DFT results

Ca3CdO4 (P4/mmm, No. 123); LDA; calculated Eg^dir 2.029 eV
CoMoGe2 (P2_1, No. 4); GGA-PBEsol; lattice parameter along the a axis 4.816 Å; b-axis length 4.712 Å; lattice parameter c 4.843 Å; crystal density 9.070 g/cm3; avg. NN distance rNN 2.406 Å; β angle of the conventional unit cell 90.27 degrees
AlSiGeTaO8 (I-4m2); SevenNet-0 (machine-learned potential); formation enthalpy -2.4 eV/atom
K4Cu3FeF12 (Amm2, No. 38); PBE+U; total magnetic moment per atom 0.2 μB/atom
TaTi2VSi4 (Pmmm), -3.6% biaxial strain in the (001) plane, other dimensions held; GGA-PBE; avg. NN distance rNN 2.504 Å; shortest Si–X distance (X in the first shell) 2.477 Å; largest Si–ligand distance in the first coordination shell 2.880 Å
ordered In0.5Al0.5N (P3m1, No. 156), (0001) biaxial strain, ε = +0.5%; AM05; calculated Eg^dir 0.919 eV; vs measured: In0.5Al0.5N (alloy, wurtzite, P63mc): optical gap = 2.56 eV (film, sputtered on sapphire, degenerate n-type 10^20-10^21 cm-3, Burstein-Moss shifted)
Cu4OS (P-43m, No. 215), [111] axis strained uniaxially by +2%; PBE+D3(BJ); calculated Eg^dir 1.097 eV
zinc-blende GaP (F-43m, No. 216); PBE0; calculated energy gap 3.1 eV; vs measured: band gap = 2.3 eV (zinc-blende, indirect)